First-principles data

According to r2SCAN+rVV10, a free-standing (011) slab of polar orthorhombic (Pca21) HfO₂ with 16 cation layers (bare slab, polar direction along c, face labels follow the polarization of the bulk-truncated structure) (remark: not checked against measurements; the film left that phase as it relaxed, and what it became depends on the search; the phase may yet survive in DFT; a lower form may have been missed) has an effective coordination number in cation layer 13 (counted from the polarization's positive face) of 6.4, an effective coordination number in cation layer 14 (counted from the polarization's positive face) of 6.3, an effective coordination number in cation layer 15 (counted from the polarization's positive face) of 6.5 and an effective coordination number in cation layer 16 (counted from the polarization's positive face) of 5.7.